DFT (PBEsol) gives substitutional Re on the W site (next to 6 Ge and 4 Si) in orthorhombic WSiGe (Pmmn, #59) (1 in 8) an electronic density of states near the Fermi level (within about 0.4 eV) of 0.212 states/eV per atom.
DFT (PBE) predicts that the (1 1 0) surface of cubic Ba<sub>2</sub>YTaO<sub>6</sub> (barium yttrium tantalate) (Fm-3m, #225) (12.0 Å film) has an average distance from each atom to its closest neighbor of 2.172 angstrom, a film thickness measured between the outermost atomic centers of 11.45 angstrom and a shortest interatomic distance d<sub>min</sub> of 1.865 angstrom.
DFT (PBEsol) predicts that a neutral vacancy on the Ag sublattice in tetragonal Mg<sub>6</sub>AuAg (P4/mmm, #123) (32-atom cell) has a mean outward displacement of first-shell atoms from the defect site of 0.051 angstrom and a largest host-atom relaxation distance of 0.097 angstrom.
DFT (PBEsol) predicts that monoclinic SnSi<sub>5</sub> (P2/m, #10) has an incompressibility of 81 GPa.